Calculated properties

Task: estimate the DFT (PBEsol) result for a Mg4RhNi(110) slab [#123] (film thickness 6.6 Å) (remark: doubtful).
Answer: density of states within about 0.2 eV of the Fermi level 0.626 states/eV per atom

Q: What does rMS-RPBEl give for a (100) film of CaIrSn (about 11 Å thick (on the ordered crystal's own axes))?
A: The density of states within about 0.2 eV of the Fermi level is 0.560 states/eV per atom.

Q: What does PBEsol+D3(BJ) give for CaMg3 [#194]?
A: The density of states within about 0.2 eV of the Fermi level is 0.624 states/eV per atom.

Q: What does HSE06 hybrid DFT give for a V6Ga2C(101) slab [#139] (film thickness 17.6 Å)?
A: The density of states within about 0.2 eV of the Fermi level is 0.435 states/eV per atom.

Q: What does DFT (PBEsol) give for a Nb6MoCr(100) slab [#139] (film thickness 6.8 Å)?
A: The density of states within about 0.2 eV of the Fermi level is 1.184 states/eV per atom, the spin polarisation near the Fermi level is -1.29 % and the largest spin moment on one atom is 1.515 μB.

Q: What does r2SCAN meta-GGA give for Si4C [#141]?
A: The density of states within about 0.2 eV of the Fermi level is 0.083 states/eV per atom.

Q: What does r2SCAN meta-GGA give for the (100) surface of LaPt2Zn2 [I4/mmm] (4.0 Å film) (remark: doubtful)?
A: The density of states within about 0.2 eV of the Fermi level is 0.368 states/eV per atom.

Q: What does DFT (PBEsol) give for a Fr2NbBr6(110) slab [#225] (film thickness 15.2 Å)?
A: The density of states within about 0.2 eV of the Fermi level is 1.240 states/eV per atom.